Within r2SCAN meta-GGA, Hf1 In1 Pt2 Sc1 (P42/mnm) is found to have a net magnetic moment of 0.00 μB per atom.

Within GGA-PBE, B2 Pr1 Rh2 (Fddd) (remark: 4f moments left out) is found to have a net magnetic moment of 0.00 μB per atom.